Simulation summary

Within r2SCAN meta-GGA, an In atom (bonded to 4 O; to 5 O without the defect; 3.28 Å from the defect) at an O vacancy holding one H (charge -1; as H on metal; the missing O was bonded to 1 In, 1 Ga and 1 Zn; nearest metals Zn at 1.6 Å, Ga at 2.0 Å, In at 2.5 Å, Ga at 3.2 Å and Zn at 3.7 Å) in amorphous InGaZnO4 of low density (4.75 g/cm³) (remark: not checked against measurements; a learned potential made the glass; metals trap two of the electrons, and in HSE06 such forms are almost never as stable as charge +1; without the cell's charged background, about 0.2 eV higher per unit of positive charge; with the core hole its sign may differ) is found to have an initial-state In 1s binding energy relative to the average for indium in the defect-free film of 0.64 eV and an In 1s BE shift (initial state only, same atom, defective minus pristine) of -0.08 eV.